DFT results

rMS-RPBEl predicts that Al$_{2}$Ta$_{5}$W in #115 has a calculated bandgap of 0.0 eV.
GFN1-xTB (tight binding) predicts that PbGeSi$_{4}$N$_{8}$ in #82 (under +1.5% shear between [100] and [001]) has a calculated bandgap of 2.2 eV.